DFT results

HfO2 in Pca21, Sc on Hf's site, charge +1, spin 1, about C1 symmetry, nucleus: O with 3 Hf at 2.06 to 2.16 Å, 2.67 Å from the atom with the most spin by r2SCAN on HSE06 geometries (remark: a lower, rearranged state exists; the electron may be partly the host's own; in a test radical the isotropic part was over 25% off the all-electron value) → ¹⁷O hyperfine coupling (A_xx + A_yy + A_zz)/3 -4.26 MHz, A_dip(¹⁷O) (A∥ = A_iso + 2A_dip) -5.41 MHz
sapphire (aluminium oxide), Ge at the Al position paired with Hf at the Al position, charge +1, spin 1/2, about C3 symmetry, nucleus: O with 2 Al at 1.83 Å and 1 Hf at 2.06 Å, 2.34 Å from the atom with the most spin, mean of 3 alike by HSE06 (remark: this charge is never the stable one) → ¹⁷O hyperfine coupling (A_xx + A_yy + A_zz)/3 -76.9 MHz, A_dip(¹⁷O) (A∥ = A_iso + 2A_dip) -18.2 MHz, ¹⁷O C_Q -2.49 MHz, asymmetry of the EFG tensor 0.88, N↑ − N↓ in the atom's Voronoi cell 0.113 electrons, s-projected spin magnetization within the atom's PAW sphere 0.009 electrons
hafnium zirconate in Pc, monoclinic, Ga at the Hf position paired with La at the Hf position, polar orthorhombic phase, Hf and Zr in alternate (001) planes, charge -1, spin 1/2, about C1 symmetry, nucleus: O with 2 Hf at 2.07 to 2.12 Å and 1 Zr at 2.15 Å, 2.62 Å from the atom with the most spin by r2SCAN on HSE06 geometries (remark: this charge is never the stable one; in a test radical the isotropic part was over 25% off the all-electron value) → ¹⁷O hyperfine coupling (A_xx + A_yy + A_zz)/3 -9.94 MHz, A_dip(¹⁷O) (A∥ = A_iso + 2A_dip) -8.49 MHz
alpha-quartz silicon(IV) oxide in P3_221, trigonal, Al at the Si position paired with S at the O position, charge 0, spin 1/2, about C1 symmetry, nucleus: O with 2 Si at 1.62 Å, 3.11 Å from the atom with the most spin by HSE06 → ¹⁷O hyperfine coupling (A_xx + A_yy + A_zz)/3 -10.6 MHz, A_dip(¹⁷O) (A∥ = A_iso + 2A_dip) -3.14 MHz, ¹⁷O C_Q -5.38 MHz, asymmetry of the EFG tensor 0.26, N↑ − N↓ in the atom's Voronoi cell 0.023 electrons, s-projected spin magnetization within the atom's PAW sphere 0.001 electrons
m-zirconium oxide, Al at the Zr position paired with C at the O position, charge 0, spin 1/2, on the O site with 3 Zr at a mean 2.09 Å, about C1 symmetry, nucleus: O with 4 Zr at 2.12 to 2.37 Å, 2.84 Å from the atom with the most spin by DD-PBE0 on HSE06 geometries (remark: this charge is never the stable one) → ¹⁷O hyperfine coupling (A_xx + A_yy + A_zz)/3 -9.41 MHz, A_dip(¹⁷O) (A∥ = A_iso + 2A_dip) -2.56 MHz, ¹⁷O C_Q -1.07 MHz, N↑ − N↓ in the atom's Voronoi cell 0.019 electrons
beta-gallia in C2/m, monoclinic, Li at the Ga position paired with S at the O position, charge -1, spin 1/2, on the Ga site with 4 O at a mean 1.84 Å and the O site with 3 Ga at a mean 1.91 Å, about Cs symmetry, nucleus: O with 2 Ga at 1.79 to 1.84 Å and 1 Li at 1.82 Å, 2.86 Å from the atom with the most spin, mean of 2 alike by DD-PBE0 on HSE06 geometries (remark: this charge is never the stable one) → ¹⁷O hyperfine coupling (A_xx + A_yy + A_zz)/3 -19.7 MHz, A_dip(¹⁷O) (A∥ = A_iso + 2A_dip) -9.95 MHz, ¹⁷O C_Q -5.58 MHz, N↑ − N↓ in the atom's Voronoi cell 0.059 electrons